Simulation summary

| Compound | Space group | Theory | Result |
|---|---|---|---|
| Ag5Zn4 | I4/mmm | DFT-PBEsol | formation energy per atom -0.01 eV atom⁻¹ |
| GaAl6Sb4As3 | R3m | DFT-r2SCAN | electron effective mass m* 0.12 m_0 |
| Sb2SeO6 | Ccce | DFT-r2SCAN | optical absorption threshold at 10 per micron 3.219 eV; reflectance R at λ = 589 nm 19.86 %; refractive index at 589 nm 2.608; imaginary refractive index (589 nm) 0.002; refractive index at 193 nm 2.157; imaginary refractive index (193 nm) 1.755 |
| Rb2LiSbF6 | Fm-3m | DD-RSH-CAM | theoretical band-gap energy 7.91 eV |